## Al$_6$Ge$_5$ (R$\bar{3}$c, #167), Pd$_\text{Al}$, substitution level 1/24
r2SCAN+rVV10 results
remark: doubtful: it includes the strain energy of another functional's geometry
substitution energy: 0.42 eV

## Au4Ag4Sn (I4/mmm), neutral Ag vacancy, 27-atom cell
DFT-LDA results
density of states within about 0.4 eV of the Fermi level: 0.294 states/eV per atom

## Y2C3N6 (P-1), Ir substituting for Y, 1 in 6
r2SCAN meta-GGA results
remark: doubtful: the result may have an error that comes from the set-up or the analysis
mean distance from the doped site to its 7 nearest neighbours: 2.240 Å

## Y6SiS5 (C2/m), Bi substituting for Y (site 1 of 2), 1 in 18
WC results
remark: doubtful: it includes the strain energy of another functional's geometry
substitution energy: 4.35 eV

## KSbF$_6$ (Fm$\bar{3}$m, #225), (001) surface plane, 9.0 Å thick
DFT (PBEsol) results
electron affinity: 4.32 eV

## Hf2WCr3 (R-3m), neutral Cr vacancy, 24-atom cell, from the pure elements
HSE06 hybrid DFT results
remark: doubtful: it includes the strain energy of another functional's geometry
formation energy: 3.14 eV

## PtRh$_2$ (P$\bar{3}$m1, #164), Ir$_\text{Pt}$, substitution level 1/9
r2SCAN+SOC results
density of states within about 0.4 eV of the Fermi level: 1.442 states/eV per atom

## MoZr$_2$Mg (P4/mmm, #123), (110) surface plane, 9.6 Å thick
DFT-LDA results
density of states within about 0.2 eV of the Fermi level: 1.121 states/eV per atom

## CoFe$_5$Mn$_2$ (P$\bar{6}$m2, #187), (11$\bar{2}$0) surface plane, 3.7 Å thick
HSE06 hybrid DFT results
remark: doubtful: the cells may differ in a second way, such as a distortion that only some of them made, so their differences needn't come from the stated change
work function: 3.53 eV

## InSe$_2$ (C2/m, #12), freestanding sheet, 3-layer
HSE06+D3 results
mean distance to the nearest neighbour: 2.542 Å
height between the outermost atoms: 30.17 Å
mean spacing of the layers: 11.08 Å

## CuSnZnMnSe4 (C2)
DFT (PBEsol) results
lattice constant a: 8.151 Å
lattice constant b: 11.56 Å
lattice constant c: 5.768 Å
density: 5.338 g/cm³
mean distance to the nearest neighbour: 2.447 Å
mean distance from Cu to its 4 nearest neighbours: 2.388 Å

## CoPd2Ni5 (Immm), (001) surface, 7.5 Å film
r2SCAN+rVV10 results
density of states within about 0.2 eV of the Fermi level: 1.064 states/eV per atom
spin polarisation near the Fermi level: -75.35 %
largest spin moment on one atom: 1.931 μB

## SrTeF$_6$ (C2/m, #12), (100) surface plane, 4.5 Å thick
DFT-LDA results
electron affinity: 3.24 eV

## Sb$_3$Te$_2$ (R$\bar{3}$m, #166), (11$\bar{2}$0) surface plane, 10.5 Å thick
HSE06 hybrid DFT results
calculated band gap: 0.00 eV

## AlCdSbS (R3m, #160), (11$\bar{2}$0) surface plane, 8.5 Å thick
r2SCAN meta-GGA results
calculated band gap: 1.77 eV

## La2Ni2Zn (Immm), neutral Zn vacancy, 30-atom cell, from the pure elements
HSE06 hybrid DFT results
remark: doubtful: it includes the strain energy of another functional's geometry
formation energy: 1.70 eV